Task: estimate the r²SCAN+rVV10 result for a (013)-oriented surface of Cs3In2Sb2 in Immm, orthorhombic.
Answer: work function Φ 2.2 eV

Q: What does r²SCAN+rVV10 give for Ti3Mn in Fm-3m, cubic?
A: The volumetric mass density is 5.05 g/cc, the energy relative to competing phases is 7 meV atom⁻¹, the atomisation energy per atom is 4.62 eV atom⁻¹ and the density of states at the Fermi energy is 0.93 per eV per atom.